Computed values

MoW (Cmmm, #65)
functional: WC
remark: doubtful: it includes the strain energy of another functional's geometry
energy relative to the Ama2 structure: -95.71 meV/atom